Computed values

| Formula | Space group | Functional | Result | measured |
|---|---|---|---|---|
| SmAlO3 | Pnma | HSE06+D3 | electronic part of the relative permittivity (εel) 3.95 | - |
| rock-salt SrSe | Fm-3m | revPBE | νTO(Γ) 120 cm^-1 | zone-centre TO phonon 141 cm⁻¹ |